Crystal  Space group  System  Method  Remark  Defect formation energy [eV]
monoclinic PbCdSn₂Se₄  P2/m  neutral Cd-on-Sn antisite (site 2 of 2), 32-atom cell, μi = μi(pure element)  DFT-HSE06  doubtful: it includes the strain energy of another functional's geometry  -0.58
rhombohedral BaMgAuAg  R3m  neutral Ba monovacancy, 32-atom cell, μi = μi(pure element)  DFT-r2SCAN  -  2.62
rhombohedral MgPb₃S₄  R3̄m  neutral S monovacancy (next to 6 Pb), 32-atom cell, μi = μi(pure element)  DFT (LDA)  -  2.25
tetragonal Pd₂AgSn  P4/mmm  neutral interstitial He, 32-atom cell, μi = μi(pure element)  DFT-r2SCAN  -  2.74